Computed values

crystal & symmetry & case & theory & remark & result \\
\hline
Ti$_5$GaSi$_2$ & I4/mcm & neutral Ti-site vacancy (V$_\text{Ti}$) (14-fold site), vs. pure elements, 32 atoms/cell & DFT (LDA) & doubtful: it includes the strain energy of another functional's geometry & defect formation energy 3.35 eV \\
Au$_6$In & P4/mmm & substitutional Cd impurity at the In site (Cd$_\text{In}$), substitution level 1/4 & r²SCAN+SOC & doubtful: the k-mesh, or the interpolation on it, may be too coarse & N(E) within ~0.4 eV of E$_F$ 0.308 states/eV per atom \\
Fr3KCl4 & Cmmm & - & DFT-r2SCAN & doubtful & harmonic average of the effective mass of holes over crystal directions 1.427 m_e \\
(100)-oriented SrYSe$_2$F surface & P4/nmm & thickness t = 8.1 Å & HSE03 & - & calculated electronic band gap 1.42 eV \\